In7GaP8 (F-43m) by DFT-HSE06 → complexity factor of the electrons in HSE06 0.9, electron mass in HSE06, in the lightest direction 0.11 mₑ, electron mass in HSE06, in the heaviest direction 0.11 mₑ, least vertical distance from the electrons' band to the next, near its edge, in HSE06 0.65 eV, assured complexity factor of the electrons in HSE06 0.9, assured density-of-states mass of the electrons in HSE06 0.10 mₑ
Be2Sn2AsP3 (No. 5) by DFT-HSE06 → complexity factor of the electrons in HSE06 3.5, electron mass in HSE06, in the lightest direction 0.25 mₑ, electron mass in HSE06, in the heaviest direction 2.40 mₑ, least vertical distance from the electrons' band to the next, near its edge, in HSE06 0.05 eV, assured complexity factor of the electrons in HSE06 3.5, assured density-of-states mass of the electrons in HSE06 0.81 mₑ
cadmium gallium oxide (CdGa2O4) (No. 62) by DFT-HSE06 → complexity factor of the electrons in HSE06 1, electron mass in HSE06, in the lightest direction 0.23 mₑ, electron mass in HSE06, in the heaviest direction 0.24 mₑ, least vertical distance from the electrons' band to the next, near its edge, in HSE06 2.25 eV, assured complexity factor of the electrons in HSE06 1, assured density-of-states mass of the electrons in HSE06 0.23 mₑ
3C-gallium monophosphide by DFT-HSE06 → complexity factor of the electrons in HSE06 8, electron mass in HSE06, in the lightest direction 0.35 mₑ, electron mass in HSE06, in the heaviest direction 0.35 mₑ, least vertical distance from the electrons' band to the next, near its edge, in HSE06 0.29 eV, assured complexity factor of the electrons in HSE06 8, assured density-of-states mass of the electrons in HSE06 1.40 mₑ